compound; space group; theory; remark; E_form [eV atom⁻¹]
Zr3In3Al2; P-62m; vdW-DF3-opt2; -; -0.32
KRhSe2; R3m; r2SCAN; -; -0.87
BiSbSeTe2; P2/m; LDA; -; -0.22
InGa3Sb3As; Pmm2; SevenNet-0 (machine-learned potential); -; -0.16
Se5Sn3Te; R3; LDA; -; -0.27
BiBr6KNa2; R3; r2SCAN+D3(BJ)-ATM; -; -1.62
HfMgO5Si; Cc; optB88-vdW; doubtful: it includes the strain energy of another functional's geometry; -3.33
SSe7Sn3Ti; P3m1; rVV10; -; -0.49